A Mo atom (bonded to O and 4 Cl, and to N of the surface) of intact adsorbed MoOCl4 on bare TiN(100) (coverage 0.86 per nm²) was studied in r2SCAN+rVV10 (remark: partly dissociated, with a bond stretched by over 18%; may be in another magnetic state), where its internuclear distance of the molybdenum-oxygen bond equals 2.00 Å, its min. Mo-Cl bond distance equals 2.33 Å, its distance from Mo to its farthest bonded Cl neighbor equals 2.50 Å, its r(Mo_ads–N_surf) equals 2.21 Å and its height relative to the topmost heavy atom of the surface before adsorption equals 2.2 Å.